Within ωB97M-V/SMD//B3LYP-D4, HO$_{2}$⁻-mediated oxidation of the Si-Si bond of Si(OH)$_{3}$-Si(SiH$_{3}$)$_{2}$GeH$_{3}$ (cluster model for SiGe) in water (3 additional explicit water molecules, 1 M etchant, stepwise oxidation) (remark: this method missed its lab check) is found to have a Gibbs energy barrier at 25 °C (largest rise from the reactants or any minimum reached first) of 40.0 kJ/mol, a log10 of the Eyring rate per bond in s⁻¹ (25 °C, 1 mol/L of etchant) of 5.8 and a log10 of the second-order Eyring rate constant per bond in L mol⁻¹ s⁻¹ (25 °C, dilute limit) of 8.8.
Within r2SCAN-D4/SMD//B3LYP-D4, the aqueous cleavage of the W-N bond of WO2(OH)-NHWO2OH (a cluster model of the oxidised surface of a nitride of W) by F⁻ (3 further explicit waters, etchant at 1 mol/L, a path on which the metal first binds the new group) (remark: this method missed its lab check; the metal has fewer neighbors than in many solids, so may react far more easily than its film; the metal may hold too few waters; ωB97M-V's barriers on metals are below measured ones; forms with a further bridge, which can be much lower, were left out) is found to have a Gibbs energy barrier at 25 °C (largest rise from the reactants or any minimum reached first) of 21.4 kJ/mol and a log10 of the Eyring rate per bond in s⁻¹ (25 °C, 1 mol/L of etchant) of 9.0.
the aqueous-phase attack of H2O on the oxide of SiGe (modeled by the Ge(OH)F$_{2}$-OSiH$_{3}$ cluster) with rupture of the Ge–O bond (extra explicit H2O: 3, medium: pure water, path: associative, not the lowest found) was studied in LC-ωPBE-D3(BJ)/SMD//B3LYP-D4 (remark: this method missed its lab check; rough, as a constrained structure stands in for a saddle), where its Gibbs energy barrier at 25 °C (largest rise from the reactants or any minimum reached first) equals 31.8 kJ/mol.
Within ωB97M-V/SMD//B3LYP-D4, H$_{3}$PO$_{4}$-induced scission of the Si–O linkage of SiF$_{3}$-OH in the aqueous phase (3 added explicit waters, c(etchant) = 1 mol/L, along the associative path) (remark: this method missed its lab check; rough, as its top isn't a saddle) is found to have a Gibbs energy barrier at 25 °C (largest rise from the reactants or any minimum reached first) of 42.0 kJ/mol, a log10 of the Eyring rate per bond in s⁻¹ (25 °C, 1 mol/L of etchant) of 5.4 and a log10 of the second-order Eyring rate constant per bond in L mol⁻¹ s⁻¹ (25 °C, dilute limit) of 5.4.
the oxidative reaction of H$_{2}$SO$_{5}$ with the Si–H bond of the silicon model cluster SiH$_{2}$(SiH$_{3}$)–H in aqueous medium (+3 explicit H2O, [preassociated etchant] = 1 M, one-step oxidation) was studied in ωB97M-V/SMD//B3LYP-D4 (remark: this method missed its lab check; B3LYP-D4 and ωB97M-V disagree, so the saddle may be misplaced; probably too high, as this functional overestimates saddles with a long O-O bond), where its Gibbs energy barrier at 25 °C (largest rise from the reactants or any minimum reached first) equals 143.1 kJ/mol and its log10 of the Eyring rate per bond in s⁻¹ (25 °C, 1 mol/L of preassociated etchant) equals -12.3.
Within r2SCAN-D4/SMD//B3LYP-D4, attack by H$_{3}$PO$_{4}$(aq) on the SiON model cluster Si(NH$_{2}$)(OH)$_{2}$-OSiH$_{3}$ with rupture of the Si–O bond (extra explicit waters: 3, etchant: 1 M, mechanism: associative, path: alternative to the lowest found) (remark: this method missed its lab check; rough, as a constrained structure stands in for a saddle) is found to have a Gibbs energy barrier at 25 °C (largest rise from the reactants or any minimum reached first) of 59.6 kJ/mol.
B–O bond breaking by OH⁻(aq) in the B(OH)$_{2}$-OSi(OH)$_{3}$ cluster model of borosilicate glass (no further explicit waters, etchant at 1 mol/L, associative path) was studied in ωB97M-V/SMD//B3LYP-D4 (remark: this method missed its lab check; with so few waters the barrier may be far off), where its Gibbs energy barrier at 25 °C (largest rise from the reactants or any minimum reached first) equals 53.4 kJ/mol and its log10 of the Eyring rate per bond in s⁻¹ (25 °C, 1 mol/L of etchant) equals 3.4.
the wet-etch step in which aqueous F⁻ breaks the Ta-N bond of TaO(OH)$_{2}$-NHTaO(OH)$_{2}$ (a surface cluster model of surface-oxidized tantalum nitride) (3 additional explicit water molecules, 1 M etchant, pathway in which the metal first binds the incoming group) was studied in ωB97M-V/SMD//B3LYP-D4 (remark: this method missed its lab check; the metal has fewer neighbors than in many solids, so may react far more easily than its film; the metal may hold too few waters; ωB97M-V's barriers on metals are below measured ones; forms with a further bridge, which can be much lower, were left out), where its Gibbs energy barrier at 25 °C (largest rise from the reactants or any minimum reached first) equals 40.8 kJ/mol and its log10 of the Eyring rate per bond in s⁻¹ (25 °C, 1 mol/L of etchant) equals 5.6.
wet-chemical Si-Ge bond oxidation in SiGe (SiH$_{3}$-GeH$_{3}$ cluster) by aqueous H$_{2}$O$_{2}$ containing HF (nonconcerted oxidation, 3 additional explicit H₂O, 1 M preformed etchant complex) was studied in r2SCAN-D4/SMD//B3LYP-D4 (remark: this method missed its lab check; ωB97M-V's barriers for Ge and SiGe are far above those from measured etch rates), where its Gibbs energy barrier at 25 °C (largest rise from the reactants or any minimum reached first) equals 90.7 kJ/mol and its log10 of the Eyring rate per bond in s⁻¹ (25 °C, 1 mol/L of preassociated etchant) equals -3.1.
the aqueous-phase H$_{2}$O$_{2}$/NH$_{3}$ oxidation of the Si–Si bond in a SiHF$_{2}$-SiH$_{3}$ cluster representing silicon (nonconcerted oxidation, 3 additional explicit H₂O, 1 M preformed etchant complex) was studied in DLPNO-CCSD(T)/CBS//B3LYP-D4 plus ωB97M-V/SMD solvation (remark: this method missed its lab check), where its Gibbs energy barrier at 25 °C (largest rise from the reactants or any minimum reached first) equals 38.0 kJ/mol and its log10 of the Eyring rate per bond in s⁻¹ (25 °C, 1 mol/L of preassociated etchant) equals 6.1.
Within r2SCAN-D4/SMD//B3LYP-D4, P–O bond cleavage in PO(OH)$_{2}$-OPO(OH)$_{2}$ (a cluster model of phosphosilicate glass) by H$_{3}$PO$_{4}$ in aqueous solution (extra explicit waters: 3, etchant: 1 M, mechanism: associative, path: alternative to the lowest found) (remark: this method missed its lab check) is found to have a Gibbs energy barrier at 25 °C (largest rise from the reactants or any minimum reached first) of 113.4 kJ/mol.
Ta-O bond breaking by H2O in the water-solvated TaO(OH)$_{2}$-OTaO(OH)$_{2}$ cluster model of Ta$_{2}$O$_{5}$ (+2 explicit H2O, pure H2O, hydrolysis) was studied in ωB97M-V/SMD//B3LYP-D4 (remark: this method missed its lab check; rough, as its top isn't a saddle; the metal has fewer neighbors than in many solids, so may react far more easily than its film; the metal may hold too few waters; ωB97M-V's barriers on metals are below measured ones; forms with a further bridge, which can be much lower, were left out), where its Gibbs energy barrier at 25 °C (largest rise from the reactants or any minimum reached first) equals 53.8 kJ/mol and its log10 of the Eyring rate per bond in s⁻¹ (25 °C, in pure water) equals 3.4.
Within LC-ωPBE-D3(BJ)/SMD//B3LYP-D4, the reaction in water of the H$_{2}$PO$_{4}$⁻ anion with the silicon nitride model compound Si(NHSiH$_{3}$)(OH)$_{2}$-NHSiH$_{3}$ to break the Si–N bond (3 added explicit waters, c(etchant) = 1 mol/L, along the associative path) (remark: this method missed its lab check; ωB97M-V's Si-N barriers are far below those from measured etch rates) is found to have a Gibbs energy barrier at 25 °C (largest rise from the reactants or any minimum reached first) of 53.5 kJ/mol and a log10 of the Eyring rate per bond in s⁻¹ (25 °C, 1 mol/L of etchant) of 3.4.
the reaction of the HF$_{2}$⁻ anion with Si(OH)$_{2}$F–OSi(OH)$_{3}$ (model compound for SiO$_{2}$) that cleaves the Si–O linkage in water (microsolvated with 1 extra H2O, 1 mol·L⁻¹ etchant, associative (via adduct)) was studied in ωB97M-V/C-PCM//B3LYP-D4 (remark: this method missed its lab check; with so few waters the barrier may be far off), where its Gibbs energy barrier at 25 °C (largest rise from the reactants or any minimum reached first) equals 40.1 kJ/mol and its log10 of the Eyring rate per bond in s⁻¹ (25 °C, 1 mol/L of etchant) equals 5.8.
the edge-site SiF$_{2}$-Si bond of a Si10 cluster model of H-terminated Si(100), oxidized in water by a H$_{2}$O$_{2}$ + HF mixture (nonconcerted oxidation, 3 additional explicit H₂O, 1 M preformed etchant complex) was studied in PBE0-D3(BJ)/SMD//B3LYP-D4 (remark: this method missed its lab check), where its Gibbs energy barrier at 25 °C (largest rise from the reactants or any minimum reached first) equals 48.2 kJ/mol and its log10 of the Eyring rate per bond in s⁻¹ (25 °C, 1 mol/L of preassociated etchant) equals 4.3.
B–O bond breaking by HF$_{2}$⁻(aq) in the B(OH)$_{2}$-OSi(OH)$_{3}$ cluster model of borosilicate glass (4 added explicit waters, c(etchant) = 1 mol/L, along the associative path) was studied in LC-ωPBE-D3(BJ)/SMD//B3LYP-D4 (remark: this method missed its lab check), where its Gibbs energy barrier at 25 °C (largest rise from the reactants or any minimum reached first) equals 40.9 kJ/mol and its log10 of the Eyring rate per bond in s⁻¹ (25 °C, 1 mol/L of etchant) equals 5.6.